Calculated properties

[DFT-PBEsol] tetragonal Ba2TiSnO6 (No. 123), ε_biax = +2% in the (110) plane: mean electron mass = 0.39 electron masses
[DFT-PBE] Sr3SnTi2O9 (P4/mmm): mean electron mass = 0.65 electron masses
[DFT-PBEsol] orthorhombic HfWO5 (No. 31), under uniaxial strain of -1.5% in the [100] direction, other dimensions fixed: mean electron mass = 0.69 electron masses
[GFN1-xTB (tight binding)] tetragonal HfSi4C5 (No. 119): mean electron mass = 0.92 electron masses
[DFT-PBE] monoclinic lithium carbonate, -2.25% biaxial (100) strain at constant perpendicular cell length: mean electron mass = 1.84 electron masses
[LDA+U] orthorhombic potassium chromate (K2CrO4) (No. 63) (remark: doubtful): mean electron mass = 5.37 electron masses
[DFT (LDA)] trigonal Al3As2Sb (No. 156) (remark: doubtful): mean electron mass = 0.34 electron masses
[DFT (LDA)] monoclinic ZrPtS2Se2 (No. 10) (remark: doubtful: the gap is so narrow that the bands may be inverted): mean electron mass = 0.47 electron masses
[WC] trigonal B3NP2 (No. 156): mean electron mass = 0.41 electron masses
[DFT-r2SCAN] tetragonal KScHf2O6 (No. 123) (remark: doubtful): mean electron mass = 1.27 electron masses
[PBE+D3(BJ)] B2NP (Pmm2): mean electron mass = 0.59 electron masses
[DFT-PBEsol] trigonal Sc2YLuO6 (No. 156): mean electron mass = 0.99 electron masses